DFT results

When Al_{Sn} in MgZn2SnPN5 (#4) is calculated with r2SCAN+rVV10, against HSE06's band edges, the aluminum acceptor ionization energy is 0.55 eV and the depth of the deepest CTL from the closest band edge is 0.55 eV. When Al_{Sn} in orthorhombic MgSnN2 is calculated with r2SCAN+rVV10, against HSE06's band edges, the aluminum acceptor ionization energy is 0.58 eV and the depth of the deepest CTL from the closest band edge is 0.58 eV.